Computed values

| Crystal | Symmetry | System | Theory | Result |
|---|---|---|---|---|
| Cs2TiSe3 | Cmcm | biaxially strained by -2% in the (010) plane | HSE06 | lattice parameter along the a axis 12.86 Å; lattice constant b 9.614 Å; unit-cell edge length c 6.733 Å; theoretical density 4.392 g/cm^3; average nearest-neighbor distance 2.822 Å; minimum distance from Se to its nearest neighbors 2.353 Å |
| Ta3Nb4 | I4/mmm | +0.75% biaxial strain in the (110) plane | r2SCAN | N(E) within ~0.2 eV of E_F 1.431 states/eV per atom; E(ε) − E(0) 1.288 meV per atom; mean in-plane stress (negative in compression) 1.245 GPa |